Q: What does DFT-r2SCAN give for zircon lutetium orthovanadate?
A: The E<sub>form</sub> is -3.25 eV per atom.

Task: estimate the HSEsol result for Ba<sub>23</sub>PbMo<sub>8</sub>O<sub>48</sub> (P-1).
Answer: atomic volume 16.2 Å3/atom

Task: estimate the r2SCAN+rVV10 result for Hg2CdZn2Be3Te8 (P-4).
Answer: ε<sub>static</sub> (point-charge screening) 12.1

Q: What does DFT-r2SCAN give for NiVO<sub>3</sub> (P-1)?
A: The G-modulus is 91 GPa and the Young's modulus of elasticity is 237 GPa.

Q: What does LAK give for KYO<sub>2</sub> (R-3m)?
A: The E<sub>form</sub> is -3.02 eV per atom.

Q: What does DFT-r2SCAN give for Sr<sub>5</sub>V<sub>3</sub>O<sub>13</sub> (P6<sub>3</sub>/m)?
A: The density ρ is 4.07 g/cm³, the signed distance to the hull of all other phases (positive above) is 20 meV/atom and the E<sub>coh</sub> is 5.89 eV per atom.

Task: estimate the DFT-HSE06 result for Hf<sub>3</sub>GeN (Cmcm).
Answer: computed band-gap energy 0.00 eV

Task: estimate the r2SCAN+rVV10 result for CsAgTe (C2/m).
Answer: atomic volume 37.5 Å3/atom

Q: What does r2SCAN+rVV10 give for K<sub>2</sub>ZnTe<sub>2</sub> (P4<sub>2</sub>/mcm)?
A: The E<sub>form</sub> is -1.00 eV per atom.

Task: estimate the RPBE result for a ZrTaN(110) slab (P4/nmm) (slab: large).
Answer: RPBE E<sub>ad</sub>(CO) -2.84 eV

Task: estimate the r2SCAN+rVV10 result for Ba<sub>7</sub>Ga<sub>3</sub> (P6<sub>3</sub>mc).
Answer: density ρ 4.23 g/cm³, signed distance to the hull of all other phases (positive above) 67 meV/atom, E<sub>coh</sub> 2.71 eV per atom and DOS at the Fermi level 0.71 per eV per atom

Q: What does DFT-r2SCAN give for Pb<sub>2</sub>Sc<sub>4</sub>Ta<sub>3</sub>N<sub>6</sub> (R3m)?
A: The E<sub>form</sub> is -1.44 eV per atom.